r2SCAN run on Mg2CdZn2S5 in I-4m2, +1.5% biaxial strain in the (001) plane finished: lattice strain perpendicular to the (001) planes = -1.989 %
HSE06 run on Ag3As11 in Cm, +2% isotropic strain within the (001) plane (remark: doubtful: a label or description may not fit the structure that was computed) finished: lattice strain perpendicular to the (001) planes = -1.290 %
PBEsol run on anatase TiO2 in I41/amd, -1.6% biaxial strain in the (001) plane finished: lattice strain perpendicular to the (001) planes = 2.635 %
r2SCAN run on ZnNi6W in P4/mmm, +2% isotropic strain within the (001) plane finished: lattice strain perpendicular to the (001) planes = -2.349 %
r2SCAN run on Cu2SrO2 in I41/amd, +1% isotropic strain within the (001) plane finished: lattice strain perpendicular to the (001) planes = -0.670 %
r2SCAN run on HgCd2MgS4 in I-42m, -1% isotropic strain within the (001) plane finished: lattice strain perpendicular to the (001) planes = 1.442 %
r2SCAN run on ordered In0.75Ga0.25N in I-42m, +1% isotropic strain within the (001) plane finished: lattice strain perpendicular to the (001) planes = -1.317 %
r2SCAN run on tetragonal NbYO4, +2.4% isotropic strain within the (001) plane finished: lattice strain perpendicular to the (001) planes = -1.462 %
r2SCAN run on ordered In0.5Ga0.5N in I-42d, +1% isotropic strain within the (001) plane finished: lattice strain perpendicular to the (001) planes = -1.280 %
r2SCAN run on BeS in P42/mnm, +1.5% isotropic strain within the (001) plane finished: lattice strain perpendicular to the (001) planes = -0.741 %
r2SCAN run on ordered Ga0.75Al0.25P in P-4m2, +1.5% isotropic strain within the (001) plane finished: lattice strain perpendicular to the (001) planes = -1.333 %
HSE06 run on Zn2CdMgS4 in P-42m, -1% isotropic strain within the (001) plane finished: lattice strain perpendicular to the (001) planes = 1.224 %